Computed values

Crystal	Symmetry	Case	Theory	Remark	Result
(2×2) phase of fcc-site O on Ir(111) at 1/4 ML coverage	-	N atom (bonded to 2 C and Si, and to Ir of the surface) of intact adsorbed SiH3(NMe2), at a coverage of 0.98/nm²	r2SCAN ΔSCF on r2SCAN+rVV10 geometries	its lab check passed, but had no case like this; at best metastable, as a reacted form is lower	N 1s binding energy (referenced to the Fermi level, calibrated to one measured line) 399.07 eV
the reaction CoCl2* + Si* → CoCl* + SiCl* on Si-terminated CoSi2(111) precovered with 16.1 Si per nm²	-	1.12 nm² cell	r2SCAN+rVV10//rev-vdW-DF2	the same calculation in rev-vdW-DF2 missed its lab check on clean surfaces' barriers; it may split as it lands; the barrier may be too low, as DFT didn't follow the whole path; DFT didn't follow the whole path	activation energy relative to the separately adsorbed reactants 0.50 eV
gaseous SeMe(NEt2)	-	name: (diethylamido)(methyl)selenium	binary-encounter-Bethe (BEB) theory on Hartree-Fock orbitals with an ωB97M-V threshold	not checked against measurements	electron-impact TICS at 70 eV 20.0 Å²; electron-impact TICS at 100 eV 19.3 Å²; electron-impact TICS at 200 eV 15.1 Å²; electron-impact TICS at 500 eV 8.73 Å²; electron-impact TICS at 1000 eV 5.27 Å²
six-coordinate site of α-AlF3(01-12)	-	reaction Al* + 3 F* + 2 CH3SH(g) → Al vacancy + AlF(SCH3)2(g) + 2 HF(g) at a top Al atom (originally bonded to 6 F), A = 1.92 nm² per surface cell	rev-vdW-DF2//r2SCAN+rVV10	r2SCAN+rVV10 missed its lab check on which materials etch	net reaction energy per atom removed 6.27 eV
InAs	-	Al_{i} defect, q = +3, defect density 1×10²⁰ cm⁻³, without phonon-carrier scattering	r2SCAN + T-matrix and Boltzmann transport	this method missed its lab check on dopants that give free carriers; the defect's scattering is probably a little low; the host's gap nearly or wholly closes in this functional	lattice thermal conductivity κ_L at 200 K 19.3 W/mK; lattice thermal conductivity κ_L at 400 K 10.4 W/mK; lattice thermal conductivity κ_L at 600 K 7.09 W/mK
InN (P63mc) with S on 6.25% of the N sites (2.0×10²¹ cm⁻³)	-	periodic array of neutral dopants, at the undoped r2SCAN lattice, no spin-orbit coupling	DFT-r2SCAN	not checked against measurements	dopant-induced VB edge shift (host-core reference) -0.080 eV; Bloch spectral weight of the VB edge 92 %; S contribution to the valence band maximum 1.3 %
the gas-phase abstraction Rh(MeCp)(chd) + F → Rh(cyclo[CH2CHCHCHCHCH])(MeCp) + HF	-	chd: 1,3-cyclohexadiene	ωB97X-D3(BJ)	-	charge on Rh in the first product from Hirshfeld population analysis 0.30 e; F-H bond length in the second product (bond formed by the reaction) 0.93 Å; Mayer bond order of the new F-H bond in the second product 0.97; F Hirshfeld charge (product 2) -0.22 e
dissociation of adsorbed SiH3Cl into adsorbed SiH2Cl and H on the O-covered, Si-terminated Mo3Si(110) surface (17.0 O nm⁻²)	-	lateral cell area: 1.35 nm²	optB88-vdW//rev-vdW-DF2	the same calculation in rev-vdW-DF2 missed its lab check on clean surfaces' barriers; the surface itself rearranges; the layer rearranges into a lower form than its reference; it may split as it lands; the layer has a lower arrangement that the search missed; counts from the reactant's rearranged layer; the top may be too high, as its layer is in a higher form than the reactant's; the search may have missed a lower arrangement of the layer; may include a further rebuilding of the surface; only an estimate, as no saddle converged	E_TS − E_IS, with the adsorbed reactant as initial state 4.34 eV
Ge(100)-(2×1) with every dimer capped by one OH and one H, the OH groups aligned on one side of the row	-	surface O atom (bonded to Ge, and to In of the adsorbate; level with the adsorbate-free surface's top heavy atom) beside the adsorbed product of the step O-H* + InMe3 → O-InMe2* + CH4, at a coverage of 0.78/nm²	HSE06 ΔSCF on r2SCAN+rVV10 geometries	its lab check passed, but had no case like this; the product may have lower forms	O 1s BE (vs. E_vac of the adsorbate-free surface, one-point calibration to experiment) 533.85 eV
hexagonal La2O3	-	(Hf_{La}–v_{O}) defect complex, ground-state structure at each charge state q	DFT-HSE06	not checked against measurements	relaxation volume ΔV_rel of the +2 charge state, Fermi energy at the valence band edge -7.2 Å3; relaxation volume in charge state +2 with the Fermi level at the conduction band minimum -5.6 Å3
orthorhombic YF3	Pnma	C_{i} defect	DD-RSH-CAM	this charge state isn't settled	d_min(C–F), q = +4 1.27 Å; d_min(C–F), q = +2 1.37 Å; d_min(C–F), q = -1 1.46 Å; d_min(C–Y), q = -4 2.21 Å
α-cristobalite SiO2(101) with a single-silanol density of 4.9 nm⁻²	-	band of the S-H stretch of SH bonded to Hf (one mode per cell) at the reacting site after the step O-Hf(OMe)3* + H2S → O-Hf(OMe)2(SH)* + MeOH (earlier: Hf(OMe)4 monomer binds at O-H and loses OMe as MeOH), A_cell = 1.6 nm²	DFT-PBEsol	the product may have lower forms	average bond length for the stretching mode 1.355 Å
CCCHC(C)O adsorbed on Al/Cu-terminated η2-CuAl(001) (axes b < c < a)	-	-	r2SCAN+rVV10//rev-vdW-DF2	the same calculation in rev-vdW-DF2 missed its lab check; the surface itself rearranges	formation energy (gas-phase references: CH4, H2O, H2) 8.25 eV
a 3-atom Pd cluster on a free monolayer of MoS2, with one top S in 16 missing	-	lowest form found, unreacted with the surface	r2SCAN+rVV10	this method missed its lab check; this method wrongly makes the bulk metal magnetic; the flat form isn't level	energy per metal atom referenced to the bulk phase of the metal 1.03 eV
(0001)-oriented β-Si3N4 with 6.0 NH2 and 6.0 NH surface species per nm²	-	band of the skeletal bend at CH bonded to two C and Ru (mixed with the antisymmetric Ru-C stretch of CH bonded to two C and Ru; one mode per cell) at the reacting site after the step N-H* + Ru(EtCp)(dmpd) → N-Ru(EtCp)* + Hdmpd (dmpd = 2,4-dimethylpentadienyl), A_cell = 1.5 nm²	DFT-PBEsol	not checked against measurements; the product may have lower forms; rough, from few k-points	integrated IR absorption intensity per cell, summed over both in-plane polarisations 7.2 km/mol
amorphous Ga2O3 (a-Ga2O3)	-	Ga atom (bonded to 5 O; 4.00 Å from the defect) at an O vacancy holding one H (charge -1; as H on metal; the missing O was bonded to 3 Ga; nearest metals Ga at 1.4 Å, Ga at 1.5 Å, Ga at 2.6 Å, Ga at 2.8 Å and Ga at 3.4 Å)	LAK on r2SCAN geometries	such values missed their lab check; a learned potential made the glass; the structure isn't a minimum in HSE06; metals trap two of the electrons	⁷¹Ga QCC (C_Q) -16.6 MHz